First-principles data

compound & space group & case & method & remark & result \\
\hline
B in place of one Si atom 4.5 Å below the Si-terminated CoSi2(111) surface & - & - & rev-vdW-DF2 & a whole plane shifted sideways, so it may depend on the slab's size & signed vertical distance of B above the clean slab's top atoms -4.40 Å; deviation of the boron atom from the regular lattice position 0.66 Å; minimum B–Co interatomic distance 2.04 Å; minimum B–Si interatomic distance 2.29 Å; Bader effective charge of B -0.27 e; largest atomic displacement in the host lattice 0.55 Å \\
excess hydrogen atom in a-Ir$_{45}$Ta$_{55}$ & - & single cell, highest saddle point on the lowest-barrier percolation path, Ta neighbors at 1.80, 1.80 and 1.83 Å, no ZPE correction & r²SCAN & this method missed its lab check on diffusion barriers; for H in metallic glasses such barriers are mostly above the measured ones; a learned potential made the glass & energy barrier to permeation per permeating atom measured from gas-phase H$_{2}$ 0.54 eV; activation energy for diffusion Q$_{d}$ 0.91 eV \\
pristine Ir(111) & - & C atom (bonded to H and 2 C, and to 2 Ir of the surface) of intact adsorbed (1,3-cyclohexadiene)(methylcyclopentadienyl)iridium, adsorbate coverage of 0.98 per nm² & PBEsol ΔSCF on r2SCAN+rVV10 geometries & not checked against measurements; partly dissociated, with a bond stretched by over 18% & core-level C 1s binding-energy shift (relative to C bonded to H, 2 C and Ir in gaseous Ir(MeCp)(chd), 1.42, 1.43 and 2.27 Å from its heavy neighbours, after adding the adsorbate-free surface's work function) 0.40 eV \\
added Ba atom in organosilicate glass (SiCOH), methyl-to-silicon ratio 2:3 & - & charge 0 e, most stable site in each amorphous cell, cell-averaged & HSE06 on r2SCAN geometries & not checked against measurements; the glass is a bond-switching model & dissolution energy with respect to a free Ba atom -1.49 eV \\
regular homopolar Si-Si bond near the Si$_{4}$O$_{5}$N$_{2}$/Si(001) interface & - & site with 1 N and 3 Si neighbors in amorphous Si$_{4}$O$_{5}$N$_{2}$, 0.1 Å away from interface 2 & r²SCAN & one site in one model; shallow levels aren't counted; a lower state of another sort isn't counted & equilibrium charge state for any Fermi level position in the Si gap 0.00 e \\
alpha-Si$_{3}$N$_{4}$ & P31c & C on the Si site ($\mathrm{C_{Si}}$), 6c site, 4-fold coordinated by nitrogen, average site–N distance 1.74 Å & DD-RSH-CAM & this charge state isn't settled & C–N nearest-neighbour bond length for charge +2 1.34 Å; off-center displacement of C (charge state +2) 0.34 Å; C–N nearest-neighbour bond length for charge +1 1.50 Å; off-center displacement of C (charge state +1) 0.10 Å; C–N nearest-neighbour bond length for charge 0 1.50 Å; off-center displacement of C (charge state 0) 0.09 Å \\
amorphous SiBCN with 8% H (modelled as Si28B24N54C8H10) & - & one triplet O2 molecule, at one cell's lowest site, centred 2.52 Å from the nearest atom of the undisturbed glass, closest contact O to H 2.30 Å & rev-vdW-DF2 on r2SCAN+rVV10 geometries & not checked against measurements; the glass is a bond-switching model; the search can miss sites where the gas takes an electron or reacts & dissolution energy (referenced to the free gas, negative if favorable) -0.25 eV \\
F⁻-induced Si–O bond scission in the SiO$_{2}$ model cluster SiF$_{3}$-OSi(OH)$_{3}$ in water & - & microsolvated by 3 extra waters, 1 mol/L etchant, associative route & B3LYP-D4/C-PCM & this method missed its lab check & ΔG(lower → upper point) at T = 25 °C using the barrier-determining pair from ωB97M-V 44.6 kJ mol⁻¹ \\
Al-terminated L12 Al3Zr(100) with a flat, clean surface & - & primitive surface mesh & r²SCAN & - & Δd$_{12}$/d$_{12}$ 2.7 % \\
SiHI$_{3}$* on the Ni-terminated δ-Ni$_{2}$Si(100) surface (axes b < a < c) & - & - & rev-vdW-DF2 & some starts fell apart, so it may be short-lived & closest I(ads)–Ni(surf) contact 2.57 Å; closest Si(ads)–Ni(surf) contact 2.16 Å; closest H(ads)–Ni(surf) contact 1.52 Å; max. I-Si bond length (adsorbate) 2.79 Å; Si–H bond distance in the adsorbate 1.90 Å \\
a-InGaZnO (In:Ga:Zn = 10:1:1) & - & In atom (bonded to 6 O at 2.13 to 2.41 Å), undefected host, quenched structure no. 3 & r²SCAN & such values missed their lab check, which had only other elements; a learned potential made the glass; the sign means little, as η is near 1 & ¹¹⁵In quadrupole coupling C_Q (eQV_zz/h) 75 MHz; electric field gradient asymmetry parameter 0.97 \\
bare W(110) & - & reaction [C5H4N]* + Hf(OtBu)4 → OtBu* + [C5H4N]Hf(OtBu)3* (Hf(OtBu)4 = tetrakis(tert-butoxo)hafnium) at a full inhibitor layer of pyridine (bound by pyridine → C5H4N* + ½ H2; 4.7 per nm²), 1.48 nm² cell, gas at 10 Pa & transition-state theory on optB88-vdW//r2SCAN+rVV10 & not checked against measurements; from a constrained structure, not a true saddle; the final products' energy is unknown; with estimated vibrations & base-10 logarithm of the per-site net rate in s⁻¹ at 150 °C, assuming no competing reactions -91.8; base-10 logarithm of the per-site net rate in s⁻¹ at 250 °C, assuming no competing reactions -75.7; base-10 logarithm of the per-site net rate in s⁻¹ at 350 °C, assuming no competing reactions -64.7 \\